DFT results

compound & symmetry & case & theory & remark & result \\
\hline
AlIn5N6 & P-4m2, tetragonal & - & DFT (r2SCAN) & - & mean atomic volume 15 A^3/atom \\
As3MoTaW & R3, rhombohedral & - & MS-PBEl & doubtful: it includes the strain energy of another functional's geometry & enthalpy of formation -0.2 eV/atom \\
9R-barium ruthenate & - & +1.8% shear strain between [1-100] and [11-20] & hybrid DFT (HSE06) & - & calculated bandgap energy 0.0 eV \\
C2GeMo4Sb & P-6m2, hexagonal & on the lattice of Nb4GeC2Sb & HSE03 & - & calculated bandgap energy 0.0 eV \\